Crystal  Symmetry  Case  Theory  Largest spin moment on one atom [μB]
(100)-oriented NiRb2Cl5 surface  I4mm  14.1 Å thin film  HISS  1.064